When KLi<sub>2</sub>AcBi<sub>2</sub> (space group P-3m1, No. 164) is calculated with hybrid DFT (HSE06), the computed band gap is 1.05 eV.